When Zr2V2WRe (C2/m) (+1.5% shear strain between [010] and [100]) is calculated with PW91, the N(E) within ~0.2 eV of E_F is 0.809 states/eV per atom. We ran WC on V2WMo2C5 (R-3m) and found that its N(E) within ~0.2 eV of E_F is 0.483 states/eV per atom. We ran RPBE on tetragonal NiAgIn4 (I422, #97) and found that its N(E) within ~0.2 eV of E_F is 0.497 states/eV per atom. When trigonal CuSnPbBr6 (P312, #149) (at 8 GPa) is calculated with PBE+D3, the N(E) within ~0.2 eV of E_F is 0.211 states/eV per atom.